First-principles data

1. intermetallic AgAl2 (#59): r²SCAN interband contribution to ε2 at 3 eV 12, interband contribution to ε2 at 5 eV 2.7